First-principles data

Task: estimate the rev-vdW-DF2 result for adsorbed CH<sub>2</sub>CHC(O)CHCCC on Ir(211).
Answer: shortest bond from adsorbate C to surface Ir 1.94 Å, shortest bond from adsorbate O to surface Ir 2.05 Å, longest C-C bond length within the adsorbate 1.47 Å and C-O bond length within the adsorbate 1.30 Å